Computed values

* MnCo2Se6 in C2/m: MS-B86bl (remark: doubtful: it includes the strain energy of another functional's geometry) E_form -0.33 eV per atom
* (001) Pd6NiAl2 surface in Fmmm, 12.0 Å film: HSE06 (remark: doubtful: it includes the strain energy of another functional's geometry) surface energy γ 1.46 J m⁻²
* Pd4Cu5 in I4/mmm: r²SCAN V/N 13.1 Å³/atom
* CdMg2S3 in Cm: HSE06 theoretical VBM–CBM gap 3.33 eV
* ordered Ge0.75Si0.25C in P-6m2, V_Ge^× (site 1 of 2), 32-atom cell: DD-PBE0 (remark: doubtful: the moment doesn't fit the electron count, so bands are partly filled on this k-mesh) total spin magnetic moment of the cell 1.5 μ_B, largest atomic spin magnetic moment 0.244 μ_B
* MnFeZnAl in Pmmm: PBEsol+SOC magnetic moment per atom 1.18 μB/atom
* Ca2CdSb2 in Pnma: SG4 (remark: doubtful: it includes the strain energy of another functional's geometry) E_form -0.77 eV per atom
* (010) ordered Ga0.5Al0.5As0.5Sb0.5 surface in Cm, 8.0 Å film: r2SCAN+D3(BJ) surface energy γ 0.62 J m⁻²
* (110) Cs2MnBr6 surface in Fm-3m, 11.2 Å film: r2SCAN+rVV10 IP 6.54 eV
* (100) Ba3Pt7Ga2 surface in C2/m, 4.6 Å film: r²SCAN surface energy γ 0.94 J m⁻²
* BiSb3Ge2O10 in P1: PBEsol electron effective mass 0.57 mₑ
* ordered CaSnSe0.5S1.5 in I4/mmm: PET-MAD-S 1.6+D3(BJ) (machine-learned potential) transverse wave speed c_T in a polycrystalline solid 2.689 km/s, elastic-constant Debye temperature T_D 307.7 K
* Sc3AuAl2 in P4/mmm: HSE06 V/N 19.4 Å³/atom
* Cr2AlB2 MAB phase: MACE-MPA-0 (machine-learned potential) V/N 9.5 Å³/atom
* InAlAs2 in Amm2, Sn substituting for In (8-fold site), 1 in 12: MS-PBEl (remark: doubtful: it includes the strain energy of another functional's geometry) substitution energy E_sub 0.08 eV
* Rb2K2OBr2 in I4/mmm, neutral K-on-Rb antisite, 35-atom cell: HSE06 theoretical widest band gap in the vicinity of the Fermi level 2.123 eV, theoretical HOMO-LUMO gap 2.123 eV
* AuCuIn2Te4 in I-42m, Hg_Au, 1 in 5: MACE-MPA-0 (machine-learned potential) substitution energy E_sub 0.23 eV
* barium gallate (BaGa2O4) in P6322: SOGGA11 (remark: doubtful) directionally averaged hole effective mass (harmonic mean) 2.593 mₑ
* (10-11) MoPd4 surface in R-3m, 7.1 Å film: HSE06 theoretical VBM–CBM gap 0.00 eV
* ordered TiTe2.5Se0.5 in Pm: LDA D(E) averaged from about 0.4 eV below to about 0.4 eV above E_F 0.363 states/eV per atom
* (101) Hf4FePt surface in P4/mcc, 8.3 Å film: r2SCAN+rVV10 theoretical VBM–CBM gap 0.00 eV
* (100) WRu3 surface in I4/mmm, 9.5 Å film: r²SCAN D(E) averaged from about 0.2 eV below to about 0.2 eV above E_F 1.012 states/eV per atom
* (100) Mg6AgAl surface in I4/mmm, 4.5 Å film: PBEsol (remark: doubtful) D(E) averaged from about 0.2 eV below to about 0.2 eV above E_F 0.538 states/eV per atom
* CaSc2MoO6 in R3: HSE06 theoretical widest band gap in the vicinity of the Fermi level 2.377 eV, theoretical HOMO-LUMO gap 1.601 eV, largest atomic spin magnetic moment 1.648 μ_B
* Ir8Rh2Co in C2/m: HSE06 theoretical VBM–CBM gap 0.00 eV
* Ba4PBiO in I4mm, Bi_P^×, 35-atom cell: HSE06 theoretical widest band gap in the vicinity of the Fermi level 1.168 eV, theoretical HOMO-LUMO gap 1.168 eV
* Ti8AlC4 in C2/m, neutral C interstitial, 26-atom cell: r2SCAN+D3(BJ) D(E) averaged from about 0.4 eV below to about 0.4 eV above E_F 0.506 states/eV per atom
* Be6NiZn in R-3m: r²SCAN D(E) averaged from about 0.2 eV below to about 0.2 eV above E_F 0.182 states/eV per atom
* (10-10) BaMg2FeH8 surface in P-3m1, 11.7 Å film: HISS (remark: doubtful: it includes the strain energy of another functional's geometry) surface energy γ 0.48 J m⁻²
* Gd2O3, (11-20) film, about 7 Å thick, with La for the outermost Gd: r²SCAN electron affinity 0.81 eV
* Fe5Mn2Ni5 in C2/m: PBEsol (remark: doubtful) magnetic moment per atom 0.71 μB/atom
* ordered Sc2CuGa0.5Al0.5 in R-3m, Si_Al, 1 in 4: r²SCAN D(E) averaged from about 0.4 eV below to about 0.4 eV above E_F 0.620 states/eV per atom